Task: estimate the r2SCAN on HSE06 geometries result for Rh in an interstitial position in α-alumina (space group R-3c) (charge +1, spin 1, about S6 symmetry, nucleus: Al with 6 O at 1.83 to 2.06 Å, 2.84 Å from the atom with the most spin, mean of 6 alike).
Answer: quadrupole coupling eQVzz/h of ²⁷Al 1.96 MHz and net spin on the atom (in its Voronoi cell) -0.003 electrons

Task: estimate the DFT-HSE06 result for Ca on Al's site in wurtzite AlN (space group P63mc) (charge +1, spin 1, about Cs symmetry, nucleus: Al with 4 N at 1.87 to 1.90 Å, 4.54 Å from the atom with the most spin, mean of 2 alike).
Answer: quadrupole coupling eQVzz/h of ²⁷Al -2.50 MHz, field-gradient asymmetry η 0.57, net spin on the atom (in its Voronoi cell) 0.005 electrons, net p spin on the atom (in its PAW sphere) 0.003 electrons and net d spin on the atom (in its PAW sphere) 0.001 electrons